## triclinic Fe2HfSnO6 (space group P1, No. 1)
r2SCAN+U results
Nv at 300 K: 1.3e+21 per cm³
energy separation to the next valence band of the same spin: 1.13 eV
ΔE to VB top of opposite spin: 0.03 eV

## rhombohedral LiMn2Cr3O8 (space group R3m, No. 160)
r2SCAN+U results
Nv at 300 K: 2.1e+20 per cm³
energy separation to the next valence band of the same spin: 0.12 eV
ΔE to VB top of opposite spin: 0.28 eV

## cubic TaCoRuSn (space group F-43m, No. 216)
DFT (r2SCAN) results
Nv at 300 K: 2e+20 per cm³
energy separation to the next valence band of the same spin: 0.00 eV
ΔE to VB top of opposite spin: 0.26 eV

## Li4FeW3O12 (space group P2)
r2SCAN+U results
Nv at 300 K: 6.3e+20 per cm³
energy separation to the next valence band of the same spin: 1.71 eV
ΔE to VB top of opposite spin: 0.97 eV

## tetragonal SrPaMo2O8 (space group I-4, No. 82)
r2SCAN+U results
Nv at 300 K: 6e+20 per cm³
energy separation to the next valence band of the same spin: 0.08 eV
ΔE to VB top of opposite spin: 2.26 eV

## monoclinic Rb3La2UTe6 (space group C2/m, No. 12)
r2SCAN+rVV10 results
Nv at 300 K: 9e+20 per cm³
energy separation to the next valence band of the same spin: 0.00 eV
ΔE to VB top of opposite spin: 1.39 eV

## rhombohedral TlBe2CrF8 (space group R-3, No. 148)
r2SCAN+U results
Nv at 300 K: 7.9e+20 per cm³
energy separation to the next valence band of the same spin: 0.19 eV
ΔE to VB top of opposite spin: 0.01 eV

## orthorhombic Mg3Co2O7 (space group Cmc21, No. 36)
r2SCAN+U results
Nv at 300 K: 3.8e+20 per cm³
energy separation to the next valence band of the same spin: 0.00 eV
ΔE to VB top of opposite spin: 0.10 eV

## rhombohedral Rb2KVI6 (space group R-3, No. 148)
r2SCAN+U+rVV10 results
Nv at 300 K: 6.5e+19 per cm³
energy separation to the next valence band of the same spin: 0.02 eV
ΔE to VB top of opposite spin: 0.04 eV

## triclinic CsRh(HF2)F4 (space group P-1, No. 2)
DFT (r2SCAN) results
Nv at 300 K: 6.6e+20 per cm³
energy separation to the next valence band of the same spin: 0.03 eV
ΔE to VB top of opposite spin: 0.26 eV

## RbMo(SO4)2 (space group P-3)
r2SCAN+U results
Nv at 300 K: 1.7e+21 per cm³
energy separation to the next valence band of the same spin: 0.32 eV
ΔE to VB top of opposite spin: 1.40 eV

## tetragonal LaCm(PO4)2 (space group I-4m2, No. 119)
DFT (r2SCAN) results
Nv at 300 K: 1e+21 per cm³
energy separation to the next valence band of the same spin: 0.00 eV
ΔE to VB top of opposite spin: 0.43 eV

## Ti3V5O16 (space group Cm)
r2SCAN+U results
Nv at 300 K: 7.6e+20 per cm³
energy separation to the next valence band of the same spin: 0.02 eV
ΔE to VB top of opposite spin: 1.58 eV

## trigonal RbInUCl6 (space group P-31c, No. 163)
r2SCAN+U results
Nv at 300 K: 1.4e+20 per cm³
energy separation to the next valence band of the same spin: 0.00 eV
ΔE to VB top of opposite spin: 0.43 eV

## monoclinic RbIn2MoF8 (space group C2/m, No. 12)
r2SCAN+U results
Nv at 300 K: 3.6e+19 per cm³
energy separation to the next valence band of the same spin: 0.44 eV
ΔE to VB top of opposite spin: 0.52 eV

## tetragonal CaFeSnF6 (space group P42nm, No. 102)
r2SCAN+U results
Nv at 300 K: 5.8e+20 per cm³
energy separation to the next valence band of the same spin: 0.00 eV
ΔE to VB top of opposite spin: 0.84 eV